First-principles data

Cl⁻-mediated splitting of Ti(OH)3-OTi(OH)3 (TiO2 model cluster) at its Ti–O bond under aqueous conditions, 3 further explicit waters, etchant at 1 mol/L, a path on which the metal first binds the new group; ωB97M-V/C-PCM//B3LYP-D4 (remark: this method missed its lab check; the change with temperature is unreliable; the metal has fewer neighbors than in many solids, so may react far more easily than its film; the metal may hold too few waters; ωB97M-V's barriers on metals are below measured ones; forms with a further bridge, which can be much lower, were left out); log10 of the Eyring rate per bond in s⁻¹ (80 °C, 1 mol/L of etchant): 1.8
the aqueous cleavage of the Ga-As bond of GaCl2(H2O)-AsH2 (a cluster model of GaAs) by H3PO4, 3 further explicit waters, etchant at 1 mol/L, a path on which the metal first binds the new group; PBE0-D3(BJ)/SMD//B3LYP-D4 (remark: this method missed its lab check; the change with temperature is unreliable; the metal has fewer neighbors than in many solids, so may react far more easily than its film; the metal may hold too few waters; ωB97M-V's barriers on metals are below measured ones); log10 of the Eyring rate per bond in s⁻¹ (80 °C, 1 mol/L of etchant): 4.9; log10 of the Eyring rate per bond in s⁻¹ (160 °C, 1 mol/L of etchant): 4.8
aqueous cleavage of the Al-O bond of Al(OH)2(H2O)-OSi(OH)3 (a cluster model of a silicate of Al) by acetic acid, 3 further explicit waters, etchant at 1 mol/L, a path on which the metal first binds the new group; ωB97M-V/C-PCM//B3LYP-D4 (remark: this method missed its lab check; the change with temperature is unreliable; the metal has fewer neighbors than in many solids, so may react far more easily than its film; the metal may hold too few waters; ωB97M-V's barriers on metals are below measured ones; forms with a further bridge, which can be much lower, were left out); log10 of the Eyring rate per bond in s⁻¹ (80 °C, 1 mol/L of etchant): 6.0
reaction of H2O2 with SiF2-Si in aqueous solution (Si-Si bond oxidation, (100)-like edge of a Si10 cage cluster capped with H), 3 further explicit waters, etchant at 1 mol/L, multistep oxidation; PBE0-D3(BJ)/SMD//B3LYP-D4 (remark: this method missed its lab check; the change with temperature is unreliable); log10 of the Eyring rate per bond in s⁻¹ (80 °C, 1 mol/L of etchant): 4.0
Si(OH)3-GeH3 + CH3C(O)OOH reaction in water (Si-Ge bond oxidation, cluster model of SiGe), 3 further explicit waters, etchant at 1 mol/L, multistep oxidation; r²SCAN-D4/SMD//B3LYP-D4 (remark: this method missed its lab check; the change with temperature is unreliable; ωB97M-V's barriers for Ge and SiGe are far above those from measured etch rates); log10 of the Eyring rate per bond in s⁻¹ (80 °C, 1 mol/L of etchant): 0.7
aqueous cleavage of the Si-O bond of Si(OH)3-OAl(OH)3⁻ (a cluster model of a silicate of Al) by water, 3 further explicit waters, in pure water, associative path; r²SCAN-D4/SMD//B3LYP-D4 (remark: this method missed its lab check; the change with temperature is unreliable; the metal has fewer neighbors than in many solids, so may react far more easily than its film; the metal may hold too few waters; forms with a further bridge, which can be much lower, were left out); log10 of the Eyring rate per bond in s⁻¹ (80 °C, in pure water): -2.7; log10 of the Eyring rate per bond in s⁻¹ (160 °C, in pure water): -1.6
the aqueous cleavage of the Si-N bond of Si(CH2SiH3)(OH)2-NHSiH3 (a cluster model of SiCN) by HF, 3 further explicit waters, etchant at 1 mol/L, associative path; PBE0-D3(BJ)/SMD//B3LYP-D4 (remark: this method missed its lab check; the change with temperature is unreliable; ωB97M-V's Si-N barriers are far below those from measured etch rates); log10 of the Eyring rate per bond in s⁻¹ (80 °C, 1 mol/L of etchant): 3.1
Ga-As bond breaking by OH⁻(aq) in GaAs modeled as a Ga(OH)2(H2O)-AsH2 cluster, 3 further explicit waters, etchant at 1 mol/L, hydrolysis; PBE0-D3(BJ)/SMD//B3LYP-D4 (remark: this method missed its lab check; the change with temperature is unreliable; the metal has fewer neighbors than in many solids, so may react far more easily than its film; the metal may hold too few waters; ωB97M-V's barriers on metals are below measured ones); log10 of the Eyring rate per bond in s⁻¹ (80 °C, 1 mol/L of etchant): 0.7
Si–N bond-breaking reaction between OH⁻ and a cluster mimicking silicon nitride (Si(NH2)2(OH)-NHSiH3) under aqueous conditions, 3 further explicit waters, etchant at 1 mol/L, associative path; DLPNO-CCSD(T)/CBS//B3LYP-D4 plus ωB97M-V/SMD solvation (remark: this method missed its lab check; the change with temperature is unreliable; ωB97M-V's Si-N barriers are far below those from measured etch rates); log10 of the Eyring rate per bond in s⁻¹ (80 °C, 1 mol/L of etchant): 2.3
aqueous-phase reaction of HF, aided by H3O⁺, with the silicon nitride model compound Si(NH2)3-N(SiH3)2 to break the Si–N bond, 3 further explicit waters, etchant at 1 mol/L, its parts already together, associative path; r²SCAN-D4/SMD//B3LYP-D4 (remark: this method missed its lab check; the change with temperature is unreliable; probably overstates the barrier, as another protonated group would leave first; ωB97M-V's Si-N barriers are far below those from measured etch rates); log10 of the Eyring rate per bond in s⁻¹ (80 °C, 1 mol/L of preassociated etchant): 1.6
the aqueous cleavage of the Ge-Si bond of GeF3-SiH3 (a cluster model of SiGe) by OH⁻, 3 further explicit waters, etchant at 1 mol/L, associative path; PBE0-D3(BJ)/SMD//B3LYP-D4 (remark: this method missed its lab check; the change with temperature is unreliable; ωB97M-V's barriers for Ge and SiGe are far above those from measured etch rates); log10 of the Eyring rate per bond in s⁻¹ (80 °C, 1 mol/L of etchant): -9.1
Si-Ge bond breaking by NH2O⁻(aq) in SiGe modeled as a SiH2(GeH3)-GeH3 cluster, 3 further explicit waters, etchant at 1 mol/L, associative path; LC-ωPBE-D3(BJ)/SMD//B3LYP-D4 (remark: this method missed its lab check; the change with temperature is unreliable; ωB97M-V's barriers for Ge and SiGe are far above those from measured etch rates); log10 of the Eyring rate per bond in s⁻¹ (80 °C, 1 mol/L of etchant): 0.3